Simulation summary

TcTa2B2 (P4/mbm) by r2SCAN → formation energy -0.80 eV atom⁻¹